Simulation summary

GaN(0001) surface with 3/4 ML OH and 1/4 ML H2O atop the surface Ga atoms, etch step *Ga + *OH + HF(g) + HF(g) → *Ga-F + HF(g) + H2O(g) (HF turning OH into H2O, with a second HF as the proton's relay), 1.05 nm² cell by r2SCAN+rVV10 (remark: not checked against measurements; the polar slab has an unscreened field; the surface is metastable, as it has a lower form) → energy of the separated products relative to the separated reactants -0.29 eV, most favorable ΔEr among the sites examined, with reactants and products both at infinite separation -0.35 eV, final-state energy before desorption, relative to the separated reactants -1.39 eV, energy to desorb both gaseous products 1.09 eV
otherwise bare Si(001)-(2×1), reaction F* + H* → HF(g) (recombinative desorption) at facing atoms of two dimer rows (Si-F and Si-H), 2.36 nm² cell by r2SCAN+rVV10 (remark: not checked against measurements; a state with two lone dangling bonds may have a lower, spin-polarized form) → ΔE to the non-interacting products (reaction energy) 2.93 eV, reaction energy to the adsorbed products, before desorption 2.58 eV, desorption energy of the gaseous product 0.35 eV
Si0.5Ge0.5(100)-(2×1), with one H on each dimer atom, etch step (*Ge)2(*SiH)Ge• + HF(g) → (*Ge)2(*SiH)GeF + H(g) (the dangling bond taking F from HF), 1.22 nm² cell by r2SCAN+rVV10 (remark: not checked against measurements; one random arrangement of the alloy) → E_rxn (non-interacting products minus non-interacting reactants) 1.10 eV
α-cristobalite SiO2(101), θ(F) = 4.9 nm⁻², ligand transfer F* + Htfac → tfac* + HF (tfac = trifluoroacetylacetonate), which hands tfac to a top Si atom (originally bonded to 3 O and 1 F), 1.63 nm² cell by r2SCAN+rVV10 (remark: not checked against measurements; the product has a lower form) → energy of the separated products relative to the separated reactants 0.99 eV, product desorption energy 0.35 eV